Simulation summary

MoIn₁₅Al₁₆Sb₃₂ (space group #111); r2SCAN+rVV10 (remark: the magnetic order is undecided); maximum magnetic moment on an individual atom 2.12 μ_B; volume magnetization μ0M 0.02 T; energy by which FM order is favored over the best competing order 0.0 meV per magnetic atom
strontium ferrate(VI) (SrFeO₄) (space group #88); r²SCAN; maximum magnetic moment on an individual atom 1.27 μ_B; volume magnetization μ0M 0.00 T; energy by which FM order is favored over the best competing order -9.7 meV per magnetic atom